At the PBEsol level, Ga1 Mg1 Ni1 Ru1 (F-43m) (lattice fixed to that of RuNiZnGa) shows an electronic density of states near the Fermi level (within about 0.2 eV) of 0.381 states/eV per atom, a mean Fermi velocity ⟨vF⟩ of 5.709 10⁵ m/s, a highest spin moment of any atom of 0.000 μ_B, a Drude plasma energy ħω_p averaged over directions of 5.347 eV and a ρ0λ averaged over transport directions of 10.80 10⁻¹⁶ Ω m².
At the r²SCAN level, beta-dichromium nitride (P-31m) shows an electronic density of states near the Fermi level (within about 0.2 eV) of 0.974 states/eV per atom.
At the PBEsol level, Al3 Ru4 W1 (I4/mmm) (uniaxial strain ∥ [100]: -2.25%, transverse dimensions constant) shows an electronic density of states near the Fermi level (within about 0.2 eV) of 0.323 states/eV per atom and a σ (uniaxial, tension positive) of -10.36 GPa.
According to r²SCAN, Cu1 Hf1 Zr2 (P4/mmm) has an electronic density of states near the Fermi level (within about 0.2 eV) of 0.758 states/eV per atom and a mean Fermi velocity ⟨vF⟩ of 2.859 10⁵ m/s.
At the MS2 level, Hf1 In1 (P21/m) shows an electronic density of states near the Fermi level (within about 0.2 eV) of 0.802 states/eV per atom and a mean Fermi velocity ⟨vF⟩ of 4.003 10⁵ m/s.
At the PBEsol level, B2 La1 Mo2 N2 Y1 (P4mm) shows an electronic density of states near the Fermi level (within about 0.2 eV) of 0.235 states/eV per atom, an arithmetic mean of the Voigt and Reuss shear moduli of 82.76 GPa, a VRH-averaged elastic modulus E of 216.3 GPa, a C11 of 257.2 GPa, a C12 of 212.0 GPa and a C13 of 87.63 GPa.
According to HSE12, Au1 Ge2 La1 Pd1 (I-4m2) has an electronic density of states near the Fermi level (within about 0.2 eV) of 0.280 states/eV per atom.
According to WC, Co1 Cu4 Nb1 (F-43m) has an electronic density of states near the Fermi level (within about 0.2 eV) of 0.427 states/eV per atom.
According to mTASK, Ca1 Ni1 P2 Pd1 (I-4m2) has an electronic density of states near the Fermi level (within about 0.2 eV) of 0.391 states/eV per atom.
At the r²SCAN level, Au2 Ba1 Ga1 Ge1 (I-4m2) (biaxially strained by -0.75% in the (110) plane) shows an electronic density of states near the Fermi level (within about 0.2 eV) of 0.434 states/eV per atom, an energy relative to the unstrained structure of 0.541 meV per atom and a mean in-plane stress σ∥ (positive = tensile) of -0.494 GPa.
According to HSE06+D3(BJ), Hf3 S1 Se4 Te1 (P3m1) (uniaxial strain ∥ [11-20]: +1%, transverse dimensions constant) has an electronic density of states near the Fermi level (within about 0.2 eV) of 0.108 states/eV per atom, an energy relative to the unstrained structure of 0.952 meV per atom and a σ (uniaxial, tension positive) of 1.240 GPa.
At the WC level, Si3 Sn1 (Cmcm) (-2.25% biaxial strain parallel to (100), zero out-of-plane strain) shows an electronic density of states near the Fermi level (within about 0.2 eV) of 0.211 states/eV per atom.
According to r²SCAN, In1 Pd3 (Pm-3m) (under uniaxial strain of -1.6% in the [110] direction) has an electronic density of states near the Fermi level (within about 0.2 eV) of 0.720 states/eV per atom, a mean Fermi velocity ⟨vF⟩ of 3.934 10⁵ m/s, an energy relative to the unstrained structure of 1.403 meV per atom and a σ (uniaxial, tension positive) of -1.966 GPa.
According to BEEF-vdW, Hf2 Pd1 W1 (P4/mmm) (under uniaxial strain of +3% in the [110] direction) has an electronic density of states near the Fermi level (within about 0.2 eV) of 0.727 states/eV per atom, a mean Fermi velocity ⟨vF⟩ of 4.083 10⁵ m/s, an energy relative to the unstrained structure of 9.506 meV per atom and a σ (uniaxial, tension positive) of 5.288 GPa.
At the HSE06 level, La1 Ni2 Sc1 Sn2 (P-3m1) shows an electronic density of states near the Fermi level (within about 0.2 eV) of 0.316 states/eV per atom.
According to r2SCAN+D3(BJ), I2 O1 Os1 (Immm) has an electronic density of states near the Fermi level (within about 0.2 eV) of 0.360 states/eV per atom and a mean Fermi velocity ⟨vF⟩ of 5.945 10⁵ m/s.